{"formula": "hydroxylated α-Al2O3(0001) with terminal and bridging OH densities of 5.1 and 5.1 nm⁻²", "case": "band of the O-H stretch of OH bonded to three Al (7 modes per cell), in-plane cell area of 1.4 nm²", "xc": "r2SCAN+rVV10", "remark": "not checked against measurements", "infrared intensity (per cell, field normal to the surface) [km/mol]": 160}
{"formula": "Si(001)-2×1 with adsorbed H on all spectator sites", "case": "band of the bend of SiH bonded to Cl and two Si (mixed with the wag of SiH2 bonded to two Si; the lower in wavenumber of 2 such; one mode per cell) at the reacting site before the step Cl* + H* → HCl(g) (with both atoms from the first of two neighbouring top atoms that aren't dimerised (SiH-Cl and SiH-H); each site atom also has an outer H), in-plane cell area of 2.4 nm²", "xc": "r2SCAN+rVV10", "remark": "not checked against measurements; this method's intensities are noisy on Si and Ge, and weak ones by twofold or more", "infrared intensity (per cell, field normal to the surface) [km/mol]": 0.0}
{"formula": "hydrogen-terminated diamond (111) surface with one H on each surface C", "case": "band of the C-H stretch of CH bonded to three C (one mode per cell) at the reacting site before the step C-H* + HfCl4 → C-HfCl3* + HCl, in-plane cell area of 0.9 nm²", "xc": "PBEsol", "remark": "not checked against measurements", "infrared intensity (per cell, field normal to the surface) [km/mol]": 13}
{"formula": "hydroxylated α-cristobalite SiO2(101) (single silanols, 4.9 OH/nm²)", "case": "band of the O-H stretch of hydrogen-bonded OH bonded to Si (one mode per cell) at the reacting site after the step O-H* + RuCp2 → O-Ru(C5H5)* + CpH, in-plane cell area of 1.6 nm²", "xc": "r2SCAN+rVV10", "remark": "not checked against measurements; the product may have lower forms", "infrared intensity (per cell, field normal to the surface) [km/mol]": 17}
{"formula": "hydroxylated monoclinic HfO2(001), with 7.6 bridging OH per nm²", "case": "band of the antisymmetric Si-C stretch of CH3 bonded to Si (mixed with the rock of CH3 bonded to Si; one mode per cell) at the reacting site after the step O-H* + SiMe3(NMe2) → O-SiMe3* + HNMe2, 1.1 nm² cell", "xc": "r2SCAN+rVV10", "remark": "not checked against measurements; the product may have lower forms", "infrared intensity (per cell, field normal to the surface) [km/mol]": 0.0}
{"formula": "β-Si3N4(0001) with 6.0 NH2 and 6.0 NH per nm²", "case": "band of the symmetric C-H stretch of CH3 bonded to N (4 modes per cell) at the reacting site after the step N-H* + Hf(NMe2)4 → N-Hf(NMe2)3* + HNMe2, 1.5 nm² cell", "xc": "PBEsol", "remark": "not checked against measurements; the product may have lower forms", "infrared intensity (per cell, field normal to the surface) [km/mol]": 64}
{"formula": "OH-functionalized 4H-SiC(0001) with one group per top-layer Si atom", "case": "band of the Si-O stretch of OH bonded to Si (mixed with the motion of the slab's own bonds; 2 modes per cell) at the reacting site before the step O-H* + SiMe3(NMe2) → O-SiMe3* + HNMe2, in-plane cell area of 1.0 nm²", "xc": "PBEsol", "remark": "not checked against measurements; an idealized termination", "infrared intensity (per cell, field normal to the surface) [km/mol]": 58}
{"formula": "a-InGaZnO4 terminated by OH at an areal density of 6.9 nm⁻²", "case": "band of the Ga-O stretch of OH bonded to Ga (mixed with the bend of OH bonded to two Zn; the lower in wavenumber of 2 such; one mode per cell), in-plane cell area of 1.2 nm²", "xc": "r2SCAN+rVV10", "remark": "not checked against measurements; one small patch, and a learned potential made the glass", "infrared intensity (per cell, field normal to the surface) [km/mol]": 8.7}
{"formula": "hydroxylated monoclinic ZrO2(-111), with 4.5 bridging OH per nm²", "case": "band of the O-H stretch of OH bonded to two Zr (the higher in wavenumber of 2 such; one mode per cell) at the reacting site after the step O-H* + HfCl4 → O-HfCl3* + HCl, 1.3 nm² cell", "xc": "rev-vdW-DF2", "remark": "not checked against measurements; the product may have lower forms", "infrared intensity (per cell, field normal to the surface) [km/mol]": 11}
{"formula": "bare Ru(0001) surface", "case": "band of the in-plane vibration of H bonded to three Ru (the lower in wavenumber of 2 such; one mode per cell) at the reacting site after the step aniline → NHPh* + H* (aniline dissociates at a bond to H), in-plane cell area of 1.0 nm²", "xc": "r2SCAN+rVV10", "remark": "not checked against measurements; the product may have lower forms", "infrared intensity (per cell, field normal to the surface) [km/mol]": 1.2}
{"formula": "Ge(100)-(2×1) with 0.5 ML OH and 0.5 ML H (one of each on every dimer, OH all on one side of the row)", "case": "band of the rock of CH3 bonded to C (mixed with the rock of CH2 bonded to C and N; the 3rd highest in wavenumber of 3 such; one mode per cell) at the reacting site after the step O-H* + Hf(NEtMe)4 → O-Hf(NEtMe)3* + HNEtMe, in-plane cell area of 1.3 nm²", "xc": "rev-vdW-DF2", "remark": "not checked against measurements; the product may have lower forms", "infrared intensity (per cell, field normal to the surface) [km/mol]": 0.1}
{"formula": "clean Si0.5Ge0.5(001)-2×1", "case": "band of the umbrella of GeH3 bonded to Si (one mode per cell) at the reacting site after the step GeH4(g) → GeH3* + H* (at the two atoms of one dimer (bare Si and bare Si)), in-plane cell area of 2.5 nm²", "xc": "PBEsol", "remark": "not checked against measurements; the product may have lower forms; rough, from few k-points", "infrared intensity (per cell, summed over both in-plane directions) [km/mol]": 130}